compound	symmetry	case	method	result
CrFe4Rh	F-43m	-	mBEEF	density of electronic states g(E) within roughly 0.4 eV on either side of the Fermi level 0.979 states/eV per atom; electron spin polarization in an energy window around E$_F$ 24.90 %; highest spin magnetic moment among all atomic sites 3.335 μB
Nb$_5$WC$_3$ (niobium tungsten carbide)	P3m1	substitutional Ta on the W site, substituted fraction x = 1/4	r2SCAN+SOC	density of electronic states g(E) within roughly 0.4 eV on either side of the Fermi level 0.386 states/eV per atom
Cd$_2$Hg$_2$Zn$_4$Se$_5$S$_3$	Pm	-	GGA-PBEsol	average bond length from S to its 4 closest atoms 2.444 Å; average bond length from Se to its 4 closest atoms 2.545 Å
TiMo$_6$Al intermetallic	Pm$\bar{3}$	substitutional Ge on the Al site, substituted fraction x = 1/4	r2SCAN meta-GGA	substitutional energy 0.4 eV
Mg$_6$PtAg$_2$ intermetallic	P$\bar{3}$m1	(10$\bar{1}$0) facet, film thickness 12.2 Å	GGA-PBEsol	surface energy 1.0 J/m^2
BaSiSe$_3$(0 0 1) surface	C2/m	film thickness 5.3 Å	HSE06 hybrid DFT	computed E$_g$ (direct) 3.568 eV
Nb2WMo6	C2/m	(100) surface, 6.1 Å film	HSEsol	workfunction 4.0 eV
tetragonal Pt$_3$Al	P4/mbm	substitutional Mn on the Al site, substituted fraction x = 1/8	GGA-PBEsol	substitutional energy 2.0 eV